Calculated properties

Compound & Space group & System & Method & Remark & Result \\
\hline
bare NiSi(010), in the setting Pnma, whose b is the shortest axis & - & C atom (in C2H5Zn; bonded to 3 H and C) of reacted ZnEt2 (split into C2H5Zn (on Ni and Si) and C2H5 (on Si)), coverage 0.44 per nm² & r2SCAN ΔSCF on r2SCAN+rVV10 geometries & its lab check passed, but had no case like this; the thin slab distorts; the surface is metastable, as it has a lower form; other products may be lower & core-level C 1s binding energy (from the Fermi level, calibrated to one measured line) 284.20 eV \\
SiO$_2$-covered Si(110) & - & Si atom (bonded to 3 Si at 2.36 to 2.49 Å; 2.1 Å from the defect's centre; 7.0 Å into the Si from the interface) at a Si vacancy (charge 0; 6.7 Å into the Si from the interface) in a stack & HSE & one small model of the interface & intrinsic-atomic-orbital (IAO) charge of Si (ground state) -0.02 e \\
amorphous SiO2 with 4.1 OH per nm² & - & reaction O-H* + Mo(NMe2)4 → O-Mo(NMe2)3* + HNMe2 (Mo(NMe2)4 = tetrakis(dimethylamido)molybdenum) at a full inhibitor layer of (dimethylamino)trimethylsilane (bound by SiMe3(NMe2) + H* → SiC3H9* + C2H7N; 2.8 per nm²), 1.45 nm² cell, gas at 10 Pa & transition-state theory on optB88-vdW//r2SCAN+rVV10 & not checked against measurements; from a constrained structure, not a true saddle; one patch of a glass that a learned potential made; the slab has a lower form; with estimated vibrations & log10 of the net rate per site in s⁻¹, ignoring competing reactions (150 °C) -27.4; log10 of the net rate per site in s⁻¹, ignoring competing reactions (250 °C) -23.1; log10 of the net rate per site in s⁻¹, ignoring competing reactions (350 °C) -20.2 \\
Al-terminated θ-CuAl2(001) roughened by a half-monolayer strip of its own atoms between two straight steps & - & step spacing ≈ 12.0 Å, surface cell area 144 Å² & r2SCAN + Boltzmann transport & this method missed its lab check on pure metals & diffuseness 1 - p of electron scattering (share of drift momentum lost, 0 if specular) 0.689; added resistivity times thickness per surface of a thick film (averaged over current directions) 13.70 μΩ cm nm; added resistivity times thickness per surface of a thick film (current along [010], parallel to the steps) 11.23 μΩ cm nm; added resistivity times thickness per surface of a thick film (current along [100], across the steps) 16.10 μΩ cm nm \\
bare RuAl(110) & - & C atom (bonded to 3 H and Si; one of 4 alike) of intact adsorbed SiMe4, coverage 1.00 per nm² & PBEsol ΔSCF on r2SCAN+rVV10 geometries & its lab check passed, but had no case like this; the hole is probably overscreened in this small cell; a charge-transfer final state, so the main line may lie higher & core-level C 1s binding energy (from the Fermi level, calibrated to one measured line) 284.84 eV \\
the gas-phase dissociative electron attachment e⁻ + SiO(OH) → SiO⁻ + OH & - & - & r2SCAN-D4//ωB97X-D3(BJ) & not checked against measurements & thermochemical threshold energy at 0 K 2.55 eV \\
splitting of a free CrOCl$_2$ molecule into neutral CrOCl and Cl fragments & - & - & r2SCAN-D4//ωB97X-D3(BJ) & not checked against measurements & bond dissociation energy at 0 K 3.85 eV \\
gas-phase abstraction TiCpCl3 + H → TiCpCl2 + HCl & - & - & PBE0-D3(BJ)//ωB97X-D3(BJ) & the same calculation in ωB97M-V missed its lab check on transition metals' reaction enthalpies & reaction enthalpy at 298 K -81.0 kJ/mol \\
amorphous Si3N4 with 4.3 NH2 and 4.3 NH per nm² & - & reaction N-H* + MoCl5 → N-MoCl4* + HCl at a full inhibitor layer of benzoic acid (bound by PhCOOH + NH2* → C7H5O2* + NH3; 4.3 per nm²), less one molecule per cell,, 1.16 nm² cell & HSE06-D3(BJ)//r2SCAN+rVV10 & not checked against measurements; its edge-sharing tetrahedra may be unusually reactive; its electronic state is in doubt; one patch of a glass that a learned potential made; the slab has a lower form & activation barrier (from the adsorbed state) 1.86 eV \\
Hf$_{0.5}$Zr$_{0.5}$O$_2$:Ti (6.25 cat%) in the monoclinic P21/c phase & - & in-plane lattice fixed to the polar phase's (001) plane at +2% biaxial strain, most stable orientation of this phase, one Hf$_{15}$Zr$_{15}$Ti$_2$O$_{64}$ special quasirandom structure & HSE06 on r2SCAN+rVV10 geometries & not checked against measurements & energy relative to the polar Pca21 film -92.0 meV per formula unit \\
wurtzite AlN & P63mc & Ce on Al's site, charge +1 & GGA-PBEsol & - & distance from Ce to N (the 3 nearest N) 2.14 Å; stretching force constant between Ce and N (the 3 nearest N) 10.6 eV/Å²; distance from Ce to N (the 4th nearest N) 2.22 Å; stretching force constant between Ce and N (the 4th nearest N) 7.7 eV/Å² \\
W substituting for one Al atom in the top layer of Al/Ni-terminated NiAl(110) & - & - & RPBE on rescaled rev-vdW-DF2 geometries & the same calculation in rev-vdW-DF2 missed its lab check on pure metals & substitution energy (W taken from solid W, Al returned to solid Al) 2.59 eV; segregation energy (from the like site 4.2 Å deep, negative if this site is favored) 0.28 eV \\
pristine TiN(100) & - & full inhibitor layer of trimethoxy(phenyl)silane (bound by SiPh(OMe)3 → SiC8H11O2* + CH3O*), A = 1.78 nm², θ = 1.1 molecules nm⁻² & rev-vdW-DF2//r2SCAN+rVV10 & r2SCAN+rVV10 missed its lab check on layers' densities and losses; the full layer's count is a toss-up & mean reaction energy per molecule -1.77 eV; reaction energy of putting back the most weakly held molecule -1.90 eV \\
transfer of C$_2$H$_4$ from adsorbed Ru(C$_2$H$_4$) to the Ru(10$\bar{1}$1) surface, leaving a Ru adatom & - & - & rev-vdW-DF2 & DFT didn't follow the whole path & Ru-C distance in the transition state (breaking bond) 2.23 Å; magnitude of the transition state's imaginary frequency (rigid slab) 173 cm-1; net Bader charge on the adsorbate in the transition state -0.26 e; zero-point correction to the forward barrier -0.07 eV \\
isolated Sr⁰–Ru⁰ atom pair & - & zero of energy at infinitely separated atoms, lowest electronic state obtained & scalar-relativistic PBE0 & not checked against measurements; the basis may hold a barely bound electron too tightly & interaction energy (0.4 Å apart) 4858.1 eV \\
planar-constrained hexagonal h-AlN with 25% of the cations replaced by Mg and 12.5% by Ta & - & ε$_{xx}$ = ε$_{yy}$ = 0% referred to the wurtzite phase's (0001) plane, one SQS realization, Al$_{30}$Mg$_{12}$Ta$_6$N$_{48}$ & r2SCAN+rVV10 & - & mean Bader charge of Al 2.52 e; mean Bader charge of Ta 2.52 e; mean Bader charge of Mg 1.70 e; mean Bader charge of N -2.31 e \\
a-In–Ga–Zn–O with cation ratio In:Ga:Zn = 5:1:3 & - & O atom (of a hydroxyl; neighbours Zn at 2.25 Å (which has 5 O), In at 2.33 Å (6 O), In at 2.48 Å (5 O); H at 0.969 Å; 0.97 Å from the defect) at interstitial H (charge +1; as a hydroxyl; nearest metals Zn at 2.6 Å, In at 2.8 Å, Zn at 2.8 Å, In at 2.9 Å and Ga at 3.0 Å) & HSE06 ΔSCF on r2SCAN geometries & a learned potential made the glass; includes a lasting rearrangement of the glass; without the cell's charged background, about 0.2 eV higher per unit of positive charge & core-level O 1s binding-energy shift (relative to its element's mean in the defect-free film) 1.17 eV \\
the reaction SiCl* → Cl* + Si* on Sc/Si-terminated ScSi(010) (axes c < a < b) & - & - & optB88-vdW//rev-vdW-DF2 & the same calculation in rev-vdW-DF2 missed its lab check; a bond is so stretched that an adsorbate may be little more than its pieces & activation barrier from the adsorbed reactant 0.00 eV \\
the reaction SiN(CH3)2* + H* → HN(CH3)2* + Si* on Si-terminated hexagonal MoSi2(10-11) & - & - & rev-vdW-DF2 & the saddle is only one stage's, and another may be higher; DFT didn't follow the whole path & N-Si distance in the transition state (breaking bond) 3.04 Å; N-H distance in the transition state (forming bond) 1.02 Å; magnitude of the transition state's imaginary frequency (rigid slab) 58 cm-1; net Bader charge on the adsorbate in the transition state 0.11 e; zero-point correction to the forward barrier 0.11 eV \\
wurtzite AlN doped with Zr (12.5% of cation sites), charge-compensated by cation vacancies (4.17% of cation sites) & - & zero pressure, one Al$_{40}$Zr$_6$N$_{48}$ SQS & r²SCAN & not checked against measurements & lattice constant a 3.187 Å; lattice constant c 4.978 Å \\
C & Fd$\bar{3}$m, no. 227 & C$_\text{i}$, charge +1, spin 1/2, about D2 symmetry, nucleus: C with 4 C at 1.41 to 1.58 Å, 1.41 Å from the atom with the most spin, mean of 4 alike & HSE & - & principal ¹³C hyperfine value (smallest in size) 13.5 MHz; principal ¹³C hyperfine value (middle in size) 16.1 MHz; principal ¹³C hyperfine value (largest in size) 25.6 MHz; core-polarization part of the isotropic ¹³C hyperfine coupling -0.20 MHz \\
In-Ga-O in the amorphous phase (In:Ga at. ratio 3:1) & - & In atom (bonded to 5 O; to 6 O without the defect; 3.18 Å from the defect) at interstitial H (charge +1; as a hydroxyl; nearest metals Ga at 2.5 Å, In at 2.7 Å, Ga at 2.9 Å, Ga at 3.2 Å and In at 3.2 Å) & HSE06 on r2SCAN geometries & such values missed their lab check, which had only other elements; a learned potential made the glass & quadrupole coupling C_Q of ¹¹⁵In -209 MHz \\
gas-phase reaction InMe2(NHEt) → InMe2 + NHEt & - & - & CCSD(T)//PBE0-D3(BJ) & not checked against measurements & bond dissociation enthalpy at 298 K 296.0 kJ/mol \\
Mo & Im$\bar{3}$m, no. 229 & atomic nitrogen adsorbed on the (110) surface, surface: vicinal (5 4 $\bar{1}$) (no reconstruction), step-edge direction: [1$\bar{1}$1], terrace width: 11.5 Å, coverage: 1 N per 8.1 Å of step & r2SCAN+rVV10 on rescaled PBEsol geometries & not checked against measurements & binding energy to the step (from its best terrace site to its best step site, positive if it gathers at steps) -0.16 eV; change in the step energy per length (on moving the N from the terrace to the step) 19 meV/Å; log10 of the ratio of its best step site's occupancy to its best terrace site's (dilute Boltzmann estimate at 25 °C) -2.6; log10 of the ratio of its best step site's occupancy to its best terrace site's (dilute Boltzmann estimate at 200 °C) -1.7; log10 of the ratio of its best step site's occupancy to its best terrace site's (dilute Boltzmann estimate at 400 °C) -1.2 \\